{"formula": "Dy₅BS₄", "sg": "No. 87", "xc": "r²SCAN", "rigidity modulus [GPa]": 66, "elastic modulus (E) [GPa]": 161}